1. S-site Si in free-standing 1T-ZrS2 single layer: rev-vdW-DF2 (remark: a carrier spreads over the cell; such values missed their lab check) (0/2-) level relative to the valence band maximum 1.49 eV, (0/2-) level's depth below the conduction band minimum -0.36 eV, ε(0/-2) vs. vacuum -5.10 eV
2. lone H ad-atom on Hf(0001): r2SCAN+rVV10 (remark: this method missed its lab check on barriers; the slab's magnetism may be an artefact) Ea for hopping along the fast-diffusion direction 0.332 eV
3. low-density amorphous InGaZnO4 (5.24 g/cm³), In atom (bonded to 6 O; 3.35 Å from the defect) at an O vacancy holding one H (charge -1; as H on metal; the missing O was bonded to 2 In and 1 Zn; nearest metals In at 1.5 Å, In at 1.8 Å, Zn at 2.1 Å, Ga at 3.3 Å and Zn at 3.5 Å): r2SCAN (remark: such values missed their lab check, which had only other elements; a learned potential made the glass; it may ionize in a larger cell; metals trap two of the electrons, and in HSE06 such forms are almost never as stable as charge +1) ¹¹⁵In quadrupole coupling C_Q (eQV_zz/h) -115 MHz, EFG asymmetry parameter η 0.12
4. solid Fe(C9H10BN6)2 (C9H10BN6 has SMILES c1cnn([BH-](n2cccn2)n2cccn2)c1), P21/c molecular crystal with 4 formula units in the primitive unit cell: rev-vdW-DF2 ρ 1.541 g/cc, unique-axis length 16.657 angstrom
5. Si-centred dangling bond with O₂Si back-bonds near the interface of SiO2 grown on Si(111), 1.4 Å into the amorphous SiO2 from interface 1, total charge 0, reaction: Si• + NH3 → Si-NH2 + H: HSE06 + transition-state theory with a kT/h prefactor (remark: one path at one site in one model; the bonds that change differ from those named; the released atom ends up bonded, not free; only one step of a longer route, starting from an intermediate; not checked against measurements) decadic logarithm of the ZPVE-corrected rate constant of the reverse reaction in s⁻¹ at 125 °C 9.9, decadic logarithm of the ZPVE-corrected rate constant of the reverse reaction in s⁻¹ at 400 °C 11.3
6. Ti2AlC (P63/mmc), Ge migration by the vacancy mechanism, on Al's site, paired with a vacancy of Al: RPBE on r2SCAN geometries (remark: the same calculation in r2SCAN missed its lab check; diffusion in real samples may be far faster) Q with thermal equilibrium vacancies (relative to bulk Al) 3.49 eV
7. α-cristobalite SiO2(101) surface with a single-silanol density of 4.9 nm⁻², reaction O-Cr(acac)2* + H2O → O-Cr(OH)(acac)* + Hacac (co-reactant's ligand exchange; following O-H* + Cr(acac)3 → O-Cr(acac)2* + Hacac; the grafted Cr is bonded to one O and one OH of the surface), surface supercell of 1.63 nm²: ωB97M-V//r2SCAN+rVV10 (remark: r2SCAN+rVV10 missed its lab check on barriers; a lower path may exist; the saddle may be that of another motion) activation energy from the adsorbed state 1.12 eV, ETS relative to separated reactants 0.32 eV, reverse barrier from the adsorbed products 0.02 eV
8. Ni/ML-WSe2 (single adatom) at 3% biaxial tension: PBEsol (remark: the same calculation in r2SCAN+rVV10 missed its lab check on barriers; the adatom is metastable, as it's lower once it enters or rearranges the surface) Ea for hopping along the fast-diffusion direction 0.963 eV
9. alpha-Al2O3 (R-3c), Tc on Al's site, charge 0, spin 1, about C1 symmetry, nucleus: Al with 6 O at 1.83 to 1.98 Å, 3.27 Å from the atom with the most spin: PBEsol on HSE06 geometries (remark: the isotropic part lacks core polarization) a_iso(²⁷Al) 9.36 MHz, ²⁷Al anisotropic hyperfine constant b (A∥ = a + 2b) 0.92 MHz
10. a-In-Ga-O (cation ratio In:Ga = 3:1), O atom (bonded to 3 In; to 4 In without the defect; 2.94 Å from the defect) at an O vacancy holding one H (charge +1; as H on metal; the missing O was bonded to 4 In; nearest metals In at 2.2 Å, In at 2.3 Å, In at 2.3 Å, In at 2.4 Å and In at 3.6 Å): HSE06 on r2SCAN geometries (remark: such values missed their lab check; a learned potential made the glass) C_Q (e²qQ/h) of ¹⁷O 4.95 MHz
11. anatase (titanium dioxide), cobalt incorporated on the titanium sublattice (Co_Ti), charge +1, spin 1, about Cs symmetry, nucleus: Ti with 6 O at 1.93 to 1.97 Å, 3.72 Å from the atom with the most spin: HSE06 (remark: hardly checked against measurements for such a metal; a lower, rearranged state exists) smallest-magnitude principal value of the ⁴⁷Ti hyperfine tensor -0.70 MHz, ⁴⁷Ti principal hyperfine coupling constant (intermediate in magnitude) -0.71 MHz, largest-magnitude principal value of the ⁴⁷Ti hyperfine tensor -1.27 MHz, a_iso^core(⁴⁷Ti) 0.06 MHz
12. zinc-blende Si0.5Ge0.5, tantalum incorporated on the silicon sublattice (Ta_Si), an ordered alloy, charge 0, spin 1/2, about D2d symmetry, nucleus: Si with 4 Ge at 2.40 Å, 3.95 Å from the atom with the most spin, mean of 4 alike: HSE06 (remark: the isotropic part lacks core polarization) ²⁹Si A-tensor principal component of least magnitude -0.78 MHz, intermediate-magnitude principal value of the ²⁹Si hyperfine tensor -1.52 MHz, largest-magnitude principal value of the ²⁹Si hyperfine tensor -1.54 MHz
13. beryllium selenide (F-43m, no. 216), cleavage fracture on (100) planes, fracture surfaces ending in Se and Be layers respectively, originally 1.29 Å apart: r2SCAN unrelaxed E_sep (opening δ = 0.15 Å) 0.085 J/m^2, unrelaxed E_sep (opening δ = 0.3 Å) 0.315 J/m^2, unrelaxed E_sep (opening δ = 0.45 Å) 0.658 J/m^2, unrelaxed E_sep (opening δ = 0.6 Å) 1.077 J/m^2, unrelaxed E_sep (opening δ = 0.8 Å) 1.707 J/m^2, unrelaxed E_sep (opening δ = 0.9 Å) 2.037 J/m^2
14. SnO2 with an amorphous structure, reaction Sn-O + H2O → Sn-OH + H-O of one molecule with one Sn-O bond, site selected for a low-lying product state, Sn–O distance 1.97 Å, first shell of 5 O for the attacked Sn and 2 Sn for the leaving O, Sn–O–Sn = 142°: PBE0-D3(BJ) on r2SCAN+rVV10 geometries (remark: a learned potential made the glass; the attacked bond doesn't fully break) calculated E_LUMO − E_HOMO at Γ for the TS cell 3.20 eV, calculated Γ-point band gap of the product supercell 3.09 eV
15. copper dialuminide (I4/mcm, no. 140), freestanding 0.8-nm-thick (100)-oriented thin film, 8 atomic layers, Al termination on both faces, as-cut d12 = 1.09 Å to the subsurface Al layer, ordered H overlayer on the top face, coverage 3.5 atoms nm⁻², T = 300 K, I ∥ [001]: RPBE on rescaled r2SCAN geometries (remark: not checked against measurements) ballistic Landauer conductance per width 7.89 G₀/nm, ballistic conductance per unit cross-sectional area 0.750 ×10¹⁵ S/m², bulk-normalized ballistic conductance per area 0.664, conductivity relative to bulk at the same constant relaxation time 0.530, G_bal/G_bal,clean along the same crystal direction 0.897
16. rhombohedral bismuth telluride, titanium incorporated on the bismuth sublattice (Ti_Bi): HSE06 (remark: spin-orbit coupling matters here, and is left out; less sure for a partly filled d or f shell; this method missed its lab check) (+/0) level relative to the valence band maximum 0.19 eV, (+/0) level's depth below the conduction band minimum 0.67 eV